Computed values

Compound, Space group, Case, Functional, Remark, Result
rhombohedral AuInSe2 (01-12), R-3m, slab: large, RPBE, relaxed again to a volume 9% larger than its try's, hydrogen adsorption energy calculated with the RPBE functional 0.61 eV; RPBE adsorption energy of OOH 4.53 eV; difference in adsorption energy (H minus OOH) calculated with the RPBE functional -3.92 eV
rhombohedral Al12Eu2Mn5, R-3m, -, r2SCAN meta-GGA, -, mass density 4.67 g/cm^3; energy relative to competing phases 19 meV atom⁻¹; cohesion energy 3.66 eV atom⁻¹; DOS at the Fermi level 0.46 per eV per atom
cubic HfIr2Mg, Fm-3m, -, r2SCAN meta-GGA, -, incompressibility 203 GPa
K4Pd3Se2, P-3m1, -, r2SCAN meta-GGA, -, V/N 26.3 Å³ per atom
cubic zinc telluride, Pa-3, -, r2SCAN+rVV10, -, total magnetic moment per atom 0.00 μB per atom
tetragonal Cd3Pt5, P4/mmm, -, r2SCAN meta-GGA, -, incompressibility 182 GPa
trigonal BaKO6ScW, P3m1, -, r2SCAN meta-GGA, -, mass density 5.97 g/cm^3; cohesion energy 6.14 eV atom⁻¹
orthorhombic Bi2Cu3LuO3Se3 (302), Pmmn, -, r2SCAN meta-GGA, -, surface energy 0.52 J m⁻²